crystal, case, functional, remark, oxygen K-edge XAS onset (0.25 Mb cross-section threshold) [eV], O K-edge XAS centroid (528–548 eV) [eV], location of the 1st of 4 maxima in the O K-edge absorption cross-section [eV], O K-edge XAS peak position (peak 2 of 4) [eV], hν at O K-edge XAS peak 3 of 4 [eV], O K-edge XAS peak position (4th of 4 peaks) [eV]
amorphous In-Zn oxide (In:Zn = 5:1), "O atom (neighbours In at 2.11 Å (which has 5 O), In at 2.12 Å (6 O), In at 2.13 Å (4 O); 2.41 Å from the defect) at an O vacancy (charge +2; the missing O was bonded to 4 In; nearest metals In at 2.4 Å, In at 2.4 Å, In at 2.6 Å, In at 2.7 Å and In at 3.6 Å), 1 eV broadening, energy scale calibrated to ZnO's measured peak", r2SCAN with a full core hole, such values missed their lab check; a learned potential made the glass, 531.21, 538.15, 533.6, 536.9, 540.7, 546.5